Task: estimate the PET-OMAD-S (machine-learned potential) result for Hg5BiTe6 (space group #1) (short dopant–dopant distance).
Answer: pair binding energy (negative = bound) -0.185 eV

Q: What does HISS give for Sc2PdPt8Bi (space group I4/mmm) (middle pair) (remark: doubtful: it includes the strain energy of another functional's geometry)?
A: The pair binding energy (negative = bound) is -0.001 eV.